Ga4SbP3 in P63mc by DFT (r2SCAN) -> computed E_gap 0.86 eV